Compound; Space group; Case; Theory; Remark; Result
Cs3VO2S2; #44; -; DFT (r2SCAN); doubtful: it relaxed to a cell whose proportions differ from the given one's by over 8%; hole mass (harmonic mean over directions) 1.969 m_e
Sb3GaSe2S2Te2; #8; -; DFT (LDA); doubtful; hole mass (harmonic mean over directions) 0.344 m_e
Be3CdS3Se; #160; -; DFT-PBEsol; -; "hole mass (harmonic mean over directions) 0.457 m_e; shear modulus (Hill average) 40.81 GPa; Young's modulus (Hill average) 104.3 GPa; elastic constant C11 132.3 GPa; elastic constant C12 43.89 GPa"
ordered In0.5Al0.5YN2; #82; -; vdW-DF3-opt2; doubtful; hole mass (harmonic mean over directions) 2.099 m_e
ordered Cd0.5Mg0.5S0.5Se0.5; #6; -; r²SCAN+D3(BJ); -; "hole mass (harmonic mean over directions) 0.515 m_e; highest zone-centre vibration of the computed cell 341.2 cm⁻¹"
magnesite (MgCO3); R-3c; +1.5% biaxial strain in the (0001) plane, other dimensions held; DFT-PBEsol; -; "hole mass (harmonic mean over directions) 3.056 m_e; energy relative to the unstrained cell 3.652 meV/atom; mean in-plane stress, positive in tension 4.640 GPa"
NaBaSeF; #129; -; DFT (LDA); doubtful; hole mass (harmonic mean over directions) 0.876 m_e
MgCdNb2S7; C2; -; DFT-PBEsol; doubtful: the gap is so narrow that the bands may be inverted; hole mass (harmonic mean over directions) 0.504 m_e
Pb2SnSSe2; #164; -; DFT (r2SCAN); doubtful: the gap is so narrow that the bands may be inverted; hole mass (harmonic mean over directions) 0.099 m_e
AgBiF4; #123; -; TASK; doubtful; hole mass (harmonic mean over directions) 6.655 m_e
BiSbS2Te; Cm; -; GAM; -; hole mass (harmonic mean over directions) 0.464 m_e
Cs2CaMgBi2; #115; -; DFT-PBEsol; -; "hole mass (harmonic mean over directions) 0.663 m_e; shear modulus (Hill average) 9.69 GPa; Young's modulus (Hill average) 24.51 GPa; elastic constant C11 36.96 GPa; elastic constant C12 8.11 GPa"
Ag2PAsO6; #2; -; DFT-PBEsol; doubtful; hole mass (harmonic mean over directions) 2.709 m_e
ordered MgGeP1.5As0.5; #5; -; HISS; -; "hole mass (harmonic mean over directions) 0.297 m_e; shear modulus (Hill average) 37.06 GPa; Young's modulus (Hill average) 95.26 GPa; highest zone-centre vibration of the computed cell 401.5 cm⁻¹; Poisson's ratio (Hill average) 0.285; longitudinal speed of sound in a polycrystal 6.059 km/s"
half-Heusler NbFeBi; #216; -; TASK; -; hole mass (harmonic mean over directions) 0.985 m_e
ZnPb4S2Te3; #160; -; DFT (r2SCAN); -; hole mass (harmonic mean over directions) 0.874 m_e